Calculated properties

At the DFT-HSE06 level, B on C's site next to Cl on C's site in 4H-SiC (P63mc) (in its lowest form at each charge) (remark: not checked against measurements) shows a lowest principal value of the elastic dipole (positive if it expands the crystal) (charge 0) of 20.8 eV, a middle principal value of the elastic dipole (positive if it expands the crystal) (charge 0) of 23.3 eV and a highest principal value of the elastic dipole (positive if it expands the crystal) (charge 0) of 27.8 eV.